Compound & Space group & Case & Theory & Remark & Result \\
\hline
SnFeSr$_2$O$_6$ & P4/mmm, No. 123 & - & r2SCAN meta-GGA & - & largest spin moment on one atom 3.391 μB \\
WTiSi$_4$ & F222, No. 22 & - & PET-OMat-S (machine-learned potential) & - & bulk modulus 179 GPa \\
In6AlAs7 & I-4m2 & -1.5% uniaxial strain along [110] & SevenNet-0 (machine-learned potential) & - & volume 28.5 Å³ per atom \\
Al$_2$In$_2$S$_5$O & C2, No. 5 & -1% uniaxial strain along [100] & DFT (PBEsol) & - & volume 17.7 Å³ per atom \\
Pb2HfSnTe6 & P-3m1 & at 3 GPa & optB86b-vdW & - & density of states within about 0.2 eV of the Fermi level 0.577 states/eV per atom \\
MgPb2TeO6 & Fm-3m & +1.5% biaxial strain in the (001) plane, other dimensions held & r2SCAN meta-GGA & doubtful & hole mass (harmonic mean over directions) 1.552 m_e \\
BiSb & P63/mmc & - & MS2 & - & formation energy 0.08 eV per atom \\
PbGe$_2$S$_3$ & P$\bar{3}$m1, No. 164 & - & r2SCAN meta-GGA & - & formation energy -0.31 eV per atom \\